Calculated properties

substitutional defect (CH3)_Se in an unsupported 2H-MoSe2 monolayer by rev-vdW-DF2 (remark: the same atoms are lower as another defect; such values missed their lab check) -> ε(+/0) − Ev 0.85 eV, Ec − ε(+/0) 0.65 eV, absolute (+1/0) transition level (vacuum level = 0) -4.69 eV, ε(0/-) − Ev 1.65 eV, Ec − ε(0/-) -0.16 eV, absolute (0/-1) transition level (vacuum level = 0) -3.88 eV
ordered Mg0.25Zn0.75Se (space group No. 215), aluminum replacing magnesium, alloy with ordered site occupancies by HSE06 + a hydrogenic model with r2SCAN's band mass (remark: the host's gap may be too narrow; this method missed its lab check) -> ε(+/0) − Ev 2.61 eV, Ec − ε(+/0) 0.03 eV
Si(100)-(2×1), with one OH and one H on each dimer, and every OH on the same side of the row, band of the O-H stretch of OH bonded to Si (one mode per cell) at the reacting site after the step O-H* + O-MoO2Cl* → (O)2MoO2* + HCl (earlier: MoO2Cl2 binds at O-H and loses Cl as HCl), 1.2 nm² cell by rev-vdW-DF2 (remark: the product may have lower forms) -> ⟨d⟩ of the stretching bonds 0.973 Å
ordered Hf0.5Zr0.5O2 (space group No. 7), lanthanum replacing zirconium complexed with a missing oxygen atom, polar orthorhombic phase, Hf and Zr in alternate (001) planes, charge 0, spin 1/2, on the O site with 1 Hf and 2 Zr at a mean 2.11 Å, about C1 symmetry, nucleus: Zr with 6 O at 2.02 to 2.24 Å, 3.58 Å from the atom with the most spin by DD-PBE0 on HSE06 geometries -> ⁹¹Zr quadrupole coupling constant CQ -31.6 MHz, Voronoi atomic spin population ρ 0.192 electrons
SiH3CH3 on CoSi(100) with mixed Co/Si termination and an iPr-amd precoverage of 1.3 per nm², 1.56 nm² cell, iPr-amd: N,N'-diisopropylacetamidinate by r2SCAN+rVV10//rev-vdW-DF2 (remark: the same calculation in rev-vdW-DF2 missed its lab check on clean surfaces; it may split as it lands; the slab's lower magnetic state isn't used; the clean surface's cell may differ in width) -> change in adsorption energy relative to the clean surface (positive = weaker binding) 0.08 eV
(111)B-oriented GaAs with a clean 2×2 surface, reaction SiH4(g) → SiH3* + H* (dissociative adsorption) at two atoms of one trimer (bare As and bare As), 1.66 nm² supercell by r2SCAN+rVV10 (remark: other bonds change too) -> change in the product's energy relative to the separated reactants on including ZPE 0.02 eV
θ-Al2O3 (space group No. 12), fluorine replacing oxygen complexed with magnesium replacing aluminum, charge -1, spin 1/2, on the O site with 3 Al at a mean 1.83 Å and the Al site with 6 O at a mean 1.93 Å, about C1 symmetry, nucleus: O with 4 Al at 1.80 to 1.98 Å, 1.8 Å from the atom with the most spin by HSE (remark: this charge is never the stable one) -> ¹⁷O HFC principal value Aii (lowest in magnitude) -73.2 MHz, intermediate-magnitude principal value of the ¹⁷O hyperfine tensor -73.8 MHz, ¹⁷O principal hyperfine coupling constant (largest in magnitude) -89.1 MHz, core contribution to the ¹⁷O Fermi contact term 2.56 MHz
wurtzite GaN, boron replacing gallium complexed with a missing gallium atom, defect charge 0, C1 point symmetry by r²SCAN (remark: the ground state's spin is unsure) -> mean B–N distance (defect B to 3 N neighbours) 1.632 Å, net spin magnetic moment 3 Bohr magnetons
cubic Y2O3 (space group Ia-3), F on O's site, net spin 0 μB at charge +1 and 1 μB at charge 0 by r²SCAN (remark: from an extrapolated curve; such barriers missed their lab check, and real ones can be far lower) -> height of the crossing point above the initial-state minimum in the configuration coordinate diagram, electron capture at q = +1 0.14 eV, Marcus barrier for conduction-band electron capture by the +1 charge state 0.15 eV
reactant complex of the gas-phase oxidative addition MoHCp(CO)2 + CH3CH2I → MoH(C2H5)CpI(CO)2, singlet state by ωB97X-D3(BJ) -> length of the C–I bond that is cleaved in the reaction 2.13 Å, C-I MBO (bond broken on reaction) 0.99, Mo-C internuclear distance for the bond formed in going from reactants to products 3.87 Å, Mayer bond order (MBO) of the Mo–C bond created during the reaction 0.00, Mo-I internuclear distance for the bond formed in going from reactants to products 2.72 Å, Mayer bond order (MBO) of the Mo–I bond created during the reaction 0.63
MgZnO2 (Pmc21) with Ce on 6.25% of the Zn sites (1.3×10²¹ cm⁻³), ordered alloy, periodic array of neutral dopants, at the undoped r2SCAN lattice, no spin-orbit coupling by LAK on r2SCAN geometries (remark: not checked against measurements) -> mean energy of the minority-spin Ce f level in the conduction band (above the valence band edge) 5.67 eV, bottom of the minority-spin Ce f level in the conduction band (above the valence band edge) 4.85 eV, top of the minority-spin Ce f level in the conduction band (above the valence band edge) 6.88 eV, filling of the minority-spin Ce f level in the conduction band 0.0 %, share on Ce of the minority-spin Ce f level in the conduction band 80 %
neutral Si–N hydrolysis of Si(NH2)3-NH2 (Si3N4 cluster model) in water, in neat water with 4 additional explicit waters, associative route by PBE0-D3(BJ)/SMD//B3LYP-D4 (remark: this method missed its lab check; ωB97M-V's Si-N barriers are far below those from measured etch rates) -> effective activation Gibbs energy at 25 °C (maximum rise above the lowest preceding minimum, reactants included) 70.4 kJ mol⁻¹, log10 of the Eyring rate constant per bond (s⁻¹) in pure water at 25 °C 0.5
defect complex of N_O and F near the interface of amorphous HfO2 on amorphous In2O3, at a depth of 2.3 Å in amorphous In2O3 from interface 1 by HSE (remark: one site in one model; its depth differs with its charge) -> spin-only total magnetic moment of the supercell, charge state +5 1 Bohr magnetons, largest Hirshfeld atomic magnetic moment, on N, in charge state +5 0.44 Bohr magnetons
ordered AlSb0.125As0.875 (space group No. 216), cadmium replacing aluminum, ordered alloy, 16e Wyckoff site, mixed As3Sb1 coordination shell, average bond length 2.49 Å by HSE (remark: a further charge may be stable; not checked against measurements) -> highest thermodynamically stable charge state 0.00 e, lowest stable net charge -1 e
the first transition state in the aqueous cleavage of the Si-O bond of Si(OH)3-OC2H5 (a cluster model of deposited SiO2) by HF with H3O⁺, 3 further explicit waters, etchant at 1 mol/L, its parts already together, associative path; at this point: Si-F forms and 3 H transfers by B3LYP-D4/C-PCM -> r(Si–O_leaving) 1.692 Å, imaginary frequency magnitude 193 cm^-1, forming Si–F bond distance 2.242 Å, angle between the incoming and leaving groups at the reaction center 177 °
Ta(CH3O)5* + H* → Ta(CH3O)4* + CH3OH* on the N-terminated ε-TaN(10-11) surface by rev-vdW-DF2 (remark: this method puts whole depositions too far uphill) -> reaction energy for separately adsorbed reactants and products 0.46 eV
bare AlN(10-10), reaction AsH3(g) → AsH2* + H* (dissociative adsorption; AsH2 goes to the Al atom and H to the N atom) at two top atoms that face each other across a trough (bare Al and bare N), cell area 1.23 nm² by transition-state theory on r2SCAN+rVV10 (remark: this method missed its lab check on barriers) -> log_10 k(1100 °C) for barrier crossing by the adsorbed reactant (k in s⁻¹) 12.2, log_10 k(1350 °C) for barrier crossing by the adsorbed reactant (k in s⁻¹) 12.4, log_10 k(1600 °C) for barrier crossing by the adsorbed reactant (k in s⁻¹) 12.5
amorphous 3:2:1 indium-gallium-zinc oxide, O atom (bonded to 2 In and 2 Ga; 2.44 Å from the defect) at interstitial H (charge -1; as H on metal; nearest metals Ga at 1.7 Å, Zn at 1.7 Å, Ga at 2.4 Å, In at 2.9 Å and In at 2.9 Å) by LAK on r2SCAN geometries (remark: such values missed their lab check; a learned potential made the glass; usually not the lowest form at this charge; the sign means little, as η is near 1) -> ¹⁷O quadrupole coupling C_Q (eQV_zz/h) 2.03 MHz
amorphous 3:1:2 indium-gallium-zinc oxide, O atom (bonded to 3 In and 1 Zn; 3.87 Å from the defect) at interstitial H (charge -1; as a hydroxyl; nearest metals Ga at 2.4 Å, Ga at 2.5 Å, In at 2.6 Å, In at 2.7 Å and Zn at 3.2 Å) by LAK on r2SCAN geometries (remark: such values missed their lab check; a learned potential made the glass; it may ionize in a larger cell; metals trap two of the electrons, and in HSE06 such forms are almost never as stable as charge +1) -> ¹⁷O quadrupole coupling C_Q (eQV_zz/h) 1.63 MHz
interstitial Zn near the interface of amorphous HfO2 on amorphous InGaZn4O7, 7.1 Å into the amorphous InGaZn4O7 from interface 2, bonded to 4 O + 1 Zn at charge +2, Fermi level at the VBM of amorphous InGaZn4O7, against hcp Zn by r²SCAN (remark: one site in one model; not checked against measurements) -> defect formation energy in charge state +2 -3.22 eV
clean W(110), surface W atom (bonded to 10 W, and to S of the adsorbate; level with the adsorbate-free surface's top heavy atom; one of 3 alike) beside reacted SF4 (split into S (on W) and 4 × F (on W)), coverage 0.88 × 10¹⁴ cm⁻² by r2SCAN ΔSCF on r2SCAN+rVV10 geometries (remark: its lab check passed, but had no case like this; other products may be lower) -> EB(W 4f7/2) (EF = 0, calibrated to one experimental line) 31.29 eV, W 4f7/2 chemical shift referenced to the substrate's own W 4f7/2 line -0.10 eV, W 4f7/2 initial-state shift vs. the substrate line 0.04 eV, final-state relaxation term in BE(W 4f7/2) − BE(substrate W 4f7/2) -0.14 eV
TiN(100) surface with one top-plane N atom replaced by Zn, Zn moves off-site on relaxation by rev-vdW-DF2 (remark: this method missed its lab check on pure metals; run without spin, though it may be magnetic) -> substitutional formation energy of Zn on the N site relative to bulk Zn and NH3(g) − 3/2 H2 2.57 eV, E_segr from a like site at 4.3 Å depth to this site (negative if exothermic) -3.82 eV
IrAl (space group No. 221), lanthanum diffusion by exchange with a vacancy, occupying the Ir lattice site, associated with a missing Ir atom by PBEsol on r2SCAN geometries (remark: the same calculation in r2SCAN missed its lab check; may not be converged with the cell's size; an upper bound) -> extrinsic diffusion activation energy (fixed vacancy concentration) 3.12 eV
clean Mo(110), one impact of a neutral 25 eV Kr atom, normal incidence, aimed 0.1 Å from the topmost Mo atom, impact parameters 0.10 Å to top-layer Mo and 1.47 Å to Mo lying 2.1 Å below the top, slab temperature 0 K, at maximum force on the projectile by RPBE on r2SCAN geometries (remark: not checked against measurements; one trajectory, not a mean) -> system potential energy measured from that of the unperturbed target and the free projectile 15.40 eV
Pd2Si (space group P-62m), Ru migration by the vacancy mechanism, on Pd's site, paired with a vacancy of Pd, rich limits set by the pure elements or spontaneous vacancies, ignoring other compounds by optB86b-vdW on r2SCAN geometries (remark: the same calculation in r2SCAN missed its lab check; diffusion in real samples may be far faster) -> activation energy for diffusion including vacancy formation in the palladium-rich limit 2.92 eV, activation energy for diffusion including vacancy formation in the silicon-rich limit 1.91 eV
InN:Sn (P6₃mc) with [Sn] = 8.9×10²⁰ cm⁻³ (2.78% of In sites), periodic dopants in charge state q = 0, undoped lattice parameters from r2SCAN, w/o SOC by TASK on r2SCAN geometries (remark: not checked against measurements) -> computed undoped host band gap 0.585 eV
amorphous Ga-Zn oxide (Ga:Zn = 5:1), Ga atom (bonded to 4 O; 3.85 Å from the defect) at interstitial H (charge -1; as H on metal; nearest metals Ga at 1.6 Å, Ga at 1.6 Å, Ga at 2.9 Å, Ga at 3.0 Å and Ga at 3.3 Å) by r²SCAN (remark: not checked against measurements; a learned potential made the glass; usually not the lowest form at this charge; without the cell's charged background, about 0.2 eV higher per unit of positive charge; with the core hole its sign may differ) -> Ga 1s binding energy shift in the initial-state approximation, relative to the Ga mean in the pristine film 0.09 eV, Ga 1s binding energy shift in the initial-state approximation, relative to the same atom without the defect -0.10 eV
clean Al(111), band of the skeletal bend at C bonded to Mo and O (mixed with the skeletal bend at Mo bonded to three Al and five C; the 4th highest in wavenumber of 4 such; one mode per cell) at the reacting site after the step Mo(CO)6 → Mo(CO)5* + CO*, 1.1 nm² surface cell by rev-vdW-DF2 (remark: such values missed their lab check in r2SCAN+rVV10; the product may have lower forms) -> harm. freq. 328 cm^-1
Si vacancy decorated with 3 H near the a-SiO2/a-InGaZnO4 heterointerface, at a depth of 1.8 Å in amorphous SiO2 from interface 1 by HSE (remark: one site in one model; includes a wider rearrangement of the stack; this method missed its lab check) -> +3/+1 trap level above the valence band edge of amorphous InGaZnO4 0.99 eV
reaction Mo((CH3)3CN)2(N(CH3)2)2* → Mo(CH3C(CH2)(CH3)N)((CH3)3CN)(N(CH3)2)2* + H* on Si-terminated tetragonal MoSi2(112) precovered with 4.8 H per nm², supercell area of 1.65 nm² by r2SCAN+rVV10//rev-vdW-DF2 (remark: the same calculation in rev-vdW-DF2 missed its lab check on clean surfaces' barriers) -> reaction barrier measured from the adsorbed reactant 1.91 eV, TS energy vs. gas-phase reactant -1.34 eV
amorphous 2:1:1 indium-gallium-zinc oxide, In atom (neighbours O at 2.09, 2.13, 2.15, 2.19 and 2.22 Å; H at 1.83 Å; nearest metal Zn at 2.85 Å; 1.83 Å from the defect) at interstitial H (charge -1; as H on metal; nearest metals In at 1.8 Å, In at 1.9 Å, Zn at 2.7 Å, Zn at 3.0 Å and In at 3.2 Å) by r2SCAN ΔSCF (remark: not checked against measurements; a learned potential made the glass; usually not the lowest form at this charge; without the cell's charged background, about 0.2 eV higher per unit of positive charge) -> ΔBE(In 3d) relative to the In mean in the defect-free film -0.55 eV
the reaction CCH2CHCC* → CCHCHCC* + H* on Ir(100) by rev-vdW-DF2 (remark: this method missed its lab check) -> reaction barrier measured from the adsorbed reactant 0.83 eV